DFT results

According to r2SCAN+rVV10, CoSCl (#59) has a m_e* along b of 0.20 mₑ, a m_e* along a of 4.0 mₑ and an electron effective mass along c of 4.4 mₑ.
According to DFT (r2SCAN), KNbSi2O7 (#100) has an electron effective mass in the ab plane of 1.1 mₑ and an electron effective mass along c of 35 mₑ.
According to DFT (r2SCAN), Sr2(Cl2)(SeO4)2 (#12) has an electron effective mass along c of 1.7 mₑ, a m_e* along b of 12 mₑ and an electron effective mass m* parallel to the reciprocal axis a* of 19 mₑ.
According to r2SCAN+rVV10, ZrNBr (R-3m) has an electron effective mass in the ab plane of 0.54 mₑ.